According to DFT (PBEsol), BaSrTiSnO6 (100) in I-4 (film thickness 8.5 Å) has a calculated bandgap energy of 2.30 eV.
According to r2SCAN meta-GGA, SrAgNiAs2 (100) in I-4m2 (film thickness 4.3 Å) has a calculated bandgap energy of 0.00 eV.